Crystal	Case	Method	Remark	Result
alpha-cristobalite SiO2 (101) surface carrying 4.9 × 10¹⁴ single silanols/cm²	band of the Si-O stretch of OH bonded to Si (mixed with the bend of OH bonded to Si; motion of the slab's own bonds; 5 modes per cell) at the reacting site before the step O-SiMe3* + AlMe3 → O-AlMe2* + SiMe4 (earlier: SiMe3(NMe2) binds at O-H and loses NMe2 as HNMe2), A_cell = 1.6 nm²	PBEsol	not checked against measurements; rough, from few k-points	absolute IR intensity A per cell (E ∥ surface, both directions summed) 490 km/mol
bare ruthenium (0001) substrate	band of the Ru-F stretch of F bonded to Ru and W (mixed with the skeletal bend at W bonded to five F and three Ru; one mode per cell) at the reacting site after the step WF6 → WF5* + F*, A_cell = 1.0 nm²	rev-vdW-DF2	not checked against measurements; the product may have lower forms	I_IR per cell (E ⊥ surface) 13 km/mol